Simulation summary

Ta substituting for Al at the Σ3 (111)[1-10] symmetric tilt grain boundary in RhAl with the CsCl structure, replacing Al at the most open boundary site, coverage of one solute atom per 0.61 nm²
functional: r2SCAN
remark: not checked against measurements
solute binding energy relative to a substitutional site in bulk RhAl, negative if bound: -0.08 eV